Simulation summary

Q: What does r2SCAN molecular dynamics give for the recoil ejection of H from the surface of rearranged form of amorphous SiO2 with OH (kick along the outward normal to the H atom, which has 1 H-O bond to the surface and is outermost, 1.45 nm² cell at 0 K) (remark: not checked against measurements; a learned potential made the glass)?
A: The outward E_kin of H after escape (estimate for 7.065 eV recoil) is 0.13 eV and the outward E_kin of H after escape (estimate for 7.976 eV recoil) is 1.39 eV.